Calculated properties

When the S_Si–S_Si pair in silicon-I (net spin 0 μB at charge +2 and 1 μB at charge +1) is calculated with HSE06 (remark: such values missed their lab check), the 0 K emission peak width (FWHM) for capture of a CBM electron by the +2 charge state is 0.05 eV and the FWHM at 0 K of the luminescence from hole capture by a centre of charge +1 is 0.06 eV.
When the V_O–H_i pair in m-hafnium dioxide (on the O site with 3 Hf neighbours at a mean 2.08 Å, net spin 0 μB at charge +3 and 1 μB at charge +2) is calculated with r2SCAN (remark: one charge is never the lowest (negative U); the pair isn't bound at some charges; the host also self-traps holes; such values missed their lab check), the FWHM at 0 K of the luminescence from hole capture by a centre of charge +2 is 0.50 eV.